Simulation summary

AMSET (on r²SCAN's bands) gives Sr4PbTe5 (I4/m) (light: 638, lifetime: 1, gap: HSE06, bands: semilocal, shift: -0.12) (remark: with an input set by hand) a mobility of electrons in the cell of 30.6 cm²/(V s) and a mobility of holes in the cell of 8.9 cm²/(V s).
AMSET (on r²SCAN's bands) predicts that Zn3HgSe4 (#121) (light: lamp, lifetime: 1, gap: HSE06, bands: semilocal) has a mobility of electrons in the cell of 462.3 cm²/(V s) and a mobility of holes in the cell of 29.3 cm²/(V s).
AMSET (on r²SCAN's bands) gives Te2S6 (#14) (light: 450, lifetime: 1, gap: HSE06, bands: semilocal) a mobility of electrons in the cell of 13.1 cm²/(V s) and a mobility of holes in the cell of 5.5 cm²/(V s).
AMSET (on r²SCAN's bands) predicts that In4Zn2HgSe9 (#1) has a mobility of electrons in the cell of 302.1 cm²/(V s) and a mobility of holes in the cell of 23.9 cm²/(V s).